First-principles data

ordered AlP0.4As0.6 in R3m, under biaxial strain of +1% in the (0001) plane, other dimensions fixed | DFT (PBE) (remark: without LO-TO splitting) | highest-frequency Γ mode without LO–TO splitting: 434 cm-1
half-Heusler ScAuSn in F-43m, +3% uniaxial strain along [001] | DFT (PBEsol) (remark: doubtful: the gap is so narrow that the bands may be crossed or inverted) | calculated energy gap: 0.09 eV
B2 PtMn in Pm-3m, at 10 GPa | MS2 | electronic DOS in a window of about ±0.2 eV centered on the Fermi energy: 0.502 states/eV per atom | average Fermi velocity: 6.646 10⁵ m/s | spin polarisation in the vicinity of the Fermi level: -33.71 % | largest local magnetic moment (spin contribution): 3.824 μB [expt.: PtMn (tetragonal, P4/mmm) at ambient pressure: ordered moment 4.3 μB (for Mn, 290 K)]
Zr2Mo2C3Si in P63mc | r2SCAN+rVV10 | electronic DOS in a window of about ±0.4 eV centered on the Fermi energy: 0.360 states/eV per atom
CuRh2Se4 in Fd-3m, +0.5% biaxial strain in the (110) plane | DFT (PBEsol) (remark: doubtful: the average over energy may be far from the value at the Fermi level itself, and can even change the other way) | electronic DOS in a window of about ±0.4 eV centered on the Fermi energy: 0.439 states/eV per atom
ScInO3 in R3c, biaxially strained by -1.2% in the (0001) plane | DFT (PBE) | calculated minimum direct band gap: 2.999 eV
AuAgCu2 in P4/mmm | MS2 | electronic DOS in a window of about ±0.2 eV centered on the Fermi energy: 0.259 states/eV per atom
LuVSi2 in Cmmm | DFT (PBE) | formation energy from the elements: -0.56 eV atom⁻¹